Calculated properties

[DD-PBE0 on HSE06 geometries] wurtzite AlN, substitutional Li on the Al site neighboring substitutional Ga on the Al site (Li_Al–Ga_Al), charge +1, spin 3/2, about Cs symmetry, nucleus: Al with 4 N at 1.87 to 1.89 Å, 3.81 Å from the atom with the most spin, mean of 2 alike: ²⁷Al nuclear quadrupole coupling constant (NQCC) = 3.65 MHz, spin-up minus spin-down electron count in the atom's Voronoi cell = -0.002 electrons
[r2SCAN on HSE06 geometries] corundum (Al2O3), substitutional Mo on the Al site (Mo_Al), charge -1, spin 1, about C3 symmetry, nucleus: Al with 6 O at 1.80 to 1.99 Å, 3.49 Å from the atom with the most spin, mean of 3 alike: ²⁷Al nuclear quadrupole coupling constant (NQCC) = -4.44 MHz, spin-up minus spin-down electron count in the atom's Voronoi cell = 0.003 electrons
[PBEsol on HSE06 geometries] ZrSiO4 (space group I41/amd), Al on Si's site next to N on O's site, charge +3, spin 1/2, about C1 symmetry, nucleus: Al with 4 O at 1.70 to 1.81 Å, part of the defect, 2.94 Å from the atom with the most spin: ²⁷Al nuclear quadrupole coupling constant (NQCC) = -12.9 MHz, spin-up minus spin-down electron count in the atom's Voronoi cell = 0.001 electrons
[HSE] bixbyite Y2O3, substitutional Zr on the Y site neighboring substitutional Al on the Y site (Zr_Y–Al_Y), charge 0, spin 1/2, on the Y site with 6 O at a mean 2.28 Å and the Y site with 6 O at a mean 2.28 Å, about C1 symmetry, nucleus: Al with 4 O at 1.82 to 1.86 Å, part of the defect, 3.26 Å from the atom with the most spin: ²⁷Al nuclear quadrupole coupling constant (NQCC) = -10.6 MHz, electric field gradient asymmetry parameter = 0.25, spin-up minus spin-down electron count in the atom's Voronoi cell = 0.008 electrons, PAW-sphere s spin population of the atom = 0.004 electrons, p-projected spin magnetization within the atom's PAW sphere = 0.001 electrons